[DFT-r2SCAN] cubic BN (F-43m) containing 5.3×10²¹ cm⁻³ substitutional Ge on B sites (6.25% site fraction), periodic charge-neutral doping, pristine r2SCAN lattice constants, SOC not included (remark: not checked against measurements): doping-induced valence band edge shift (aligned at the host cores) = -0.145 eV, VBM spectral weight = 96 %, Ge character at the top of the valence band = 1.9 %, shift of the conduction band minimum on doping, referenced to the host atomic cores = -0.426 eV, Bloch spectral weight of the CB edge = 97 %, fraction of the conduction band edge state on germanium = 16 %
[harmonic transition-state theory on RPBE//rev-vdW-DF2] reaction AlH(CH3)2* → Al(CH3)2* + H* on Al-terminated γ-TiAl(110) precovered with 7.3 I per nm², cell cross-section 1.37 nm^2 (remark: the layer has a lower arrangement that the search missed; the surface itself rearranges; counts from the reactant's rearranged layer; the search may have missed a lower arrangement of the layer; may include a further rebuilding of the surface; the barrier may be too low, as DFT didn't follow the whole path; any barrier to entering the layer is left out): log10 of the reactive sticking coefficient at 300 °C, neglecting site blocking by the layer = -8.3
[r2SCAN + T-matrix and Boltzmann transport] cubic GaAs, point defect Cr_Ga, 1×10^20 uncharged defects per cm³, each with 3 unpaired electrons (remark: this method missed its lab check; leaves out scattering by the defect's spin or reorientation; rough, as its electronic state depends on the k-points): phonon heat conductivity at a temperature of 200 K = 22.0 W/(m K), phonon heat conductivity at a temperature of 400 K = 13.9 W/(m K), phonon heat conductivity at a temperature of 600 K = 10.0 W/(m K)
[harmonic transition-state theory on rev-vdW-DF2] the reaction HfNI3* + H* → HfNI2* + HI* on Hf/N-terminated HfN(100) (remark: this method missed its lab check on barriers; freeing the products takes more than this barrier; a much lower path may exist; the path's real top is probably higher; only an estimate, as no saddle converged; a reactant or product has no intact minimum): log10(k_f/s⁻¹) at 200 °C, per site at unit coverages = -13.0, log10(k_f/s⁻¹) at 300 °C, per site at unit coverages = -8.5, log10(k_f/s⁻¹) at 400 °C, per site at unit coverages = -5.3
[TASK on r2SCAN geometries] GaN (P63mc) with Hg on 1.39% of the Ga sites (6.1×10²⁰ cm⁻³), periodic array of neutral dopants, at the undoped r2SCAN lattice, no spin-orbit coupling (remark: not checked against measurements; its carriers are neither clearly free nor bound): shift of the conduction band minimum on doping, referenced to the host atomic cores = -0.027 eV, Bloch spectral weight of the CB edge = 99 %, fraction of the conduction band edge state on mercury = 1.8 %, spin splitting at the bottom of the conduction band (E_minority − E_majority) = 0.018 eV
[r2SCAN + T-matrix] diamond cubic Si [Fd-3m], point defect Ta_i, q = +2, spin state 2S = 3 (remark: not checked against measurements; leaves out scattering by the defect's spin or reorientation): f_res,min from the phonon scattering phase shifts, sharp or broad resonance = 5.3 THz
[harmonic transition-state theory on RPBE//rev-vdW-DF2] Ni(CH2CHCH2)2_ads → Ni(CH2CHCH2)(CH2CHCH)_ads + H_ads on aluminum-terminated NiAl(100): log₁₀ of the forward rate constant k_f (s⁻¹) at 200 °C = 6.2, log₁₀ of the forward rate constant k_f (s⁻¹) at 300 °C = 7.5, log₁₀ of the forward rate constant k_f (s⁻¹) at 400 °C = 8.4, log10 of the backward rate constant in site⁻¹ s⁻¹ at 300 °C and unit coverages = -0.1, log10 of the reactive sticking probability at 300 °C = 0.0
[DFT-r2SCAN] cubic HfC [Fm-3m], point defect Sn_C: Sn Bader charge = -0.80 e, Sn magnetic moment = 0 Bohr magnetons, relaxation volume = 19.9 Å^3, minimum Sn-Hf distance = 2.58 Å, minimum Sn-C distance = 3.31 Å
[RPBE on r2SCAN geometries] hexagonal MoP [P-6m2], point defect Sn_Mo, chemical-potential range limited by precipitation of the pure elements or by vacancies forming spontaneously, without other compounds as competing phases (remark: not checked against measurements): heat of solution of bulk tin at the Mo-rich limit = 4.78 eV, heat of solution of bulk tin at the P-rich limit = 3.53 eV
[DD-r2SCAN] rhombohedral LaAlO3 [R-3c], point defect Cu_Al, spin magnetic moments of 2 and 1 μB in charge states 0 and -1, respectively (remark: such values missed their lab check): vertical photoluminescence energy for electron capture at charge 0 = 2.64 eV, vertical photoionization energy for electron emission from charge state -1 = 4.89 eV, vertical photoluminescence energy for hole capture at charge -1 = 1.36 eV, vertical optical ionization energy, hole to the valence band, initial charge state 0 = 3.60 eV
[HSE06 on r2SCAN geometries] amorphous In-Ga-Zn oxide (In:Ga:Zn = 3:2:1), O atom (bonded to 3 In and 1 Zn; 3.05 Å from the defect) at interstitial H (charge -1; as H on metal; nearest metals Zn at 1.7 Å, In at 1.8 Å, In at 2.6 Å, In at 3.3 Å and Ga at 3.7 Å) (remark: such values missed their lab check; a learned potential made the glass; usually not the lowest form at this charge): NQCC C_Q for ¹⁷O = -1.09 MHz
[DFT-r2SCAN] orthorhombic TiSi2 [Cmcm], point defect B_i, minimum-energy position, 3 Si and 2 Ti around B, α-B (rhombohedral) as the reservoir (remark: not checked against measurements): E_sol (no ZPE) = 2.30 eV